Simulation summary

the gas-phase dissociative electron attachment e⁻ + SnH2Et2 → SnHEt2 + H⁻ was studied in B2GP-PLYP-D3(BJ)//ωB97X-D3(BJ) (remark: not checked against measurements), where its reaction threshold energy from thermochemistry at 0 K equals 2.63 eV.